First-principles data

According to r2SCAN+rVV10, AgSe6Br2 in P-1 has a partial DOS of Ag 4d states at EF per eV and Ag atom of 0.21, a partial DOS of Se 4p states at EF per eV and Se atom of 0.12 and a partial DOS of Br 4p states at EF per eV and Br atom of 0.15.
At the r2SCAN+U level, F8Pu2Rb in #12 shows a partial DOS of Pu 6d states at EF per eV and Pu atom of 0.020, a partial DOS of Pu 5f states at EF per eV and Pu atom of 3.88 and a partial DOS of F 2p states at EF per eV and F atom of 0.048.
According to r2SCAN meta-GGA, B2GaV5 in #140 has a partial DOS of V 3d states at EF per eV and V atom of 0.69, a partial DOS of Ga 4s states at EF per eV and Ga atom of 0.008, a partial DOS of Ga 4p states at EF per eV and Ga atom of 0.056 and a partial DOS of B 2p states at EF per eV and B atom of 0.056.
At the r2SCAN meta-GGA level, MgAuAl4Ge2 in R-3m shows a partial DOS of Au 5d states at EF per eV and Au atom of 0.028, a partial DOS of Al 3p states at EF per eV and Al atom of 0.11, a partial DOS of Ge 4s states at EF per eV and Ge atom of 0.008 and a partial DOS of Ge 4p states at EF per eV and Ge atom of 0.20.
According to r2SCAN meta-GGA, AuLa2Y in #44 has a partial DOS of La 5d states at EF per eV and La atom of 1.14, a partial DOS of La 4f states at EF per eV and La atom of 0.13, a partial DOS of Y 4d states at EF per eV and Y atom of 1.15 and a partial DOS of Au 5d states at EF per eV and Au atom of 0.15.
At the r2SCAN meta-GGA level, Ga5Ni2Y in #71 shows a partial DOS of Y 4d states at EF per eV and Y atom of 0.40, a partial DOS of Ni 3d states at EF per eV and Ni atom of 0.32, a partial DOS of Ga 4s states at EF per eV and Ga atom of 0.035 and a partial DOS of Ga 4p states at EF per eV and Ga atom of 0.18.
According to r2SCAN meta-GGA, Au4Y3Zn2 in #38 has a partial DOS of Y 4d states at EF per eV and Y atom of 0.98, a partial DOS of Au 5d states at EF per eV and Au atom of 0.060 and a partial DOS of Zn 3d states at EF per eV and Zn atom of 0.007.
At the r2SCAN meta-GGA level, As3Cu5Sr in #63 shows a partial DOS of Sr 4d states at EF per eV and Sr atom of 0.17, a partial DOS of Cu 3d states at EF per eV and Cu atom of 0.18, a partial DOS of As 4s states at EF per eV and As atom of 0.040 and a partial DOS of As 4p states at EF per eV and As atom of 0.53.
At the r2SCAN meta-GGA level, FeMg3Sc4 in #123 shows a partial DOS of Sc 3d states at EF per eV and Sc atom of 0.91 and a partial DOS of Fe 3d states at EF per eV and Fe atom of 1.19.
According to r2SCAN meta-GGA, Al3La6Zn in #11 has a partial DOS of La 5d states at EF per eV and La atom of 0.92, a partial DOS of La 4f states at EF per eV and La atom of 0.10, a partial DOS of Zn 3d states at EF per eV and Zn atom of 0.016 and a partial DOS of Al 3p states at EF per eV and Al atom of 0.34.
According to r2SCAN meta-GGA, Mg2Pd9Y in #123 has a partial DOS of Y 4d states at EF per eV and Y atom of 0.58 and a partial DOS of Pd 4d states at EF per eV and Pd atom of 0.90.
At the r2SCAN meta-GGA level, CaNiSn in #12 shows a partial DOS of Ca 3d states at EF per eV and Ca atom of 0.34, a partial DOS of Ni 3d states at EF per eV and Ni atom of 0.54, a partial DOS of Sn 5s states at EF per eV and Sn atom of 0.050 and a partial DOS of Sn 5p states at EF per eV and Sn atom of 0.46.
According to r2SCAN+rVV10, Sr2RhPd3Bi4 in P-4m2 has a partial DOS of Sr 4d states at EF per eV and Sr atom of 0.45, a partial DOS of Rh 4d states at EF per eV and Rh atom of 1.08, a partial DOS of Pd 4d states at EF per eV and Pd atom of 0.29, a partial DOS of Bi 6s states at EF per eV and Bi atom of 0.049 and a partial DOS of Bi 6p states at EF per eV and Bi atom of 0.55.
At the r2SCAN meta-GGA level, HfMgTa in #67 shows a partial DOS of Hf 5d states at EF per eV and Hf atom of 1.09 and a partial DOS of Ta 5d states at EF per eV and Ta atom of 0.99.
According to r2SCAN meta-GGA, Co9PrSi4 in #140 has a partial DOS of Pr 5d states at EF per eV and Pr atom of 0.37, a partial DOS of Co 3d states at EF per eV and Co atom of 0.40 and a partial DOS of Si 3p states at EF per eV and Si atom of 0.22.
According to r2SCAN meta-GGA, Pd6GaAl in Cmmm has a partial DOS of Pd 4d states at EF per eV and Pd atom of 0.35, a partial DOS of Ga 4s states at EF per eV and Ga atom of 0.13, a partial DOS of Ga 4p states at EF per eV and Ga atom of 0.16 and a partial DOS of Al 3p states at EF per eV and Al atom of 0.16.
At the r2SCAN meta-GGA level, Rh7Sc4Si6 in #229 shows a partial DOS of Sc 3d states at EF per eV and Sc atom of 0.63, a partial DOS of Rh 4d states at EF per eV and Rh atom of 0.33 and a partial DOS of Si 3p states at EF per eV and Si atom of 0.32.
At the r2SCAN meta-GGA level, B4V3W3 in #38 shows a partial DOS of V 3d states at EF per eV and V atom of 0.98, a partial DOS of W 5d states at EF per eV and W atom of 0.40 and a partial DOS of B 2p states at EF per eV and B atom of 0.087.
According to r2SCAN meta-GGA, La5Ir2In2 in Cmce has a partial DOS of La 5d states at EF per eV and La atom of 0.73, a partial DOS of La 4f states at EF per eV and La atom of 0.091, a partial DOS of Ir 5d states at EF per eV and Ir atom of 0.23, a partial DOS of In 5s states at EF per eV and In atom of 0.048 and a partial DOS of In 5p states at EF per eV and In atom of 0.64.
According to r2SCAN meta-GGA, Al2NbTi9 in #123 has a partial DOS of Ti 3d states at EF per eV and Ti atom of 1.20, a partial DOS of Nb 4d states at EF per eV and Nb atom of 0.96 and a partial DOS of Al 3p states at EF per eV and Al atom of 0.28.
According to r2SCAN meta-GGA, Ag3SeTe in #155 has a partial DOS of Ag 4d states at EF per eV and Ag atom of 0.061, a partial DOS of Te 5s states at EF per eV and Te atom of 0.008, a partial DOS of Te 5p states at EF per eV and Te atom of 0.37 and a partial DOS of Se 4p states at EF per eV and Se atom of 0.30.
According to r2SCAN meta-GGA, Au3Ba2Ga4Sn in #115 has a partial DOS of Ba 5d states at EF per eV and Ba atom of 0.56, a partial DOS of Au 5d states at EF per eV and Au atom of 0.099, a partial DOS of Ga 4s states at EF per eV and Ga atom of 0.070, a partial DOS of Ga 4p states at EF per eV and Ga atom of 0.52, a partial DOS of Sn 5s states at EF per eV and Sn atom of 0.064 and a partial DOS of Sn 5p states at EF per eV and Sn atom of 0.31.
According to r2SCAN meta-GGA, Co3La2Si5 in #72 has a partial DOS of La 5d states at EF per eV and La atom of 0.47, a partial DOS of La 4f states at EF per eV and La atom of 0.078, a partial DOS of Co 3d states at EF per eV and Co atom of 0.81 and a partial DOS of Si 3p states at EF per eV and Si atom of 0.24.
According to r2SCAN meta-GGA, Ga2Y6Zn in #71 has a partial DOS of Y 4d states at EF per eV and Y atom of 0.62, a partial DOS of Zn 3d states at EF per eV and Zn atom of 0.017, a partial DOS of Ga 4s states at EF per eV and Ga atom of 0.013 and a partial DOS of Ga 4p states at EF per eV and Ga atom of 0.30.